{"compound": "cristobalite-type BAsO4", "space_group": "I-4", "method": "DFT (PBEsol)", "elastic constant C33 [GPa]": 106.2, "elastic constant C44 [GPa]": 49.06, "Poisson's ratio (Hill average)": 0.188, "longitudinal speed of sound in a polycrystal [km/s]": 5.468, "transverse speed of sound in a polycrystal [km/s]": 3.388, "elastic Debye temperature [K]": 491.2}